Calculated properties

Calculations on gaseous CH2FCl (name: chlorofluoromethane) with PBE0-D3(BJ)//ωB97X-D3(BJ) (remark: not checked against measurements) yield an AEA (anion consists of loosely bound fragments) of 0.31 eV. With ωB97M-V//ωB97X-D3(BJ), we obtain for the gas-phase dissociative ionization e⁻ + InMe2(CF3) → InMe(CF3)⁺ + CH3 + 2 e⁻ (remark: not checked against measurements) an Eth (thermochemical, 0 K) of 9.54 eV.